Computed values

Within DFT-r2SCAN, La2Ni4AlSn3 (space group P-4m2) is found to have an interband ε2 (3 eV) of 9.2 and an interband ε2 (5 eV) of 8.2.
La2Cu3Ge (space group Fmmm) was studied in DFT-r2SCAN, where its interband ε2 (3 eV) equals 9.0 and its interband ε2 (5 eV) equals 7.9.
La4Mg3Al (space group R-3m) was studied in DFT-r2SCAN, where its resistivity times mean free path along worst axis equals 26.3 ×10⁻¹⁶ Ω m².
Within DFT-r2SCAN, ScNi4Ga2Al (space group R-3m) is found to have a volume of 12.7 Å³/atom.
CdPaPuO6 (space group P4_2nm) was studied in r²SCAN+U, where its volume equals 14.9 Å³/atom.
MnPaSe3 (space group Cmcm) was studied in DFT-r2SCAN, where its electron mass (along c) equals 4.8 m_e, its electron mass (along a) equals 14 m_e and its electron mass (along b) equals 47 m_e.
Within DFT-r2SCAN, SrCaHf2O6 (space group Imm2) is found to have a shear modulus of 92.0 GPa, a Young's modulus of 234 GPa, a Poisson ratio of 0.27, a density of 7.27 g/cm³, a hydrostatic bulk modulus of 169 GPa and a universal anisotropy index of 0.14.
C6H14MgN8O14 (space group P-1) was studied in DFT-HSE06, where its calculated least direct gap equals 3.46 eV and its calculated band gap with spin-orbit coupling equals 3.38 eV.